Simulation summary

4-atom copper nucleus on α-cristobalite SiO₂(101) bearing 4.9 single (non-geminal) silanols per nm², most favorable adsorption geometry found, cluster unreacted with the surface | r²SCAN+rVV10 (remark: this method missed its lab check; may include a change of the surface itself; the flat form isn't level) | energy to detach one atom as an isolated adatom 2.06 eV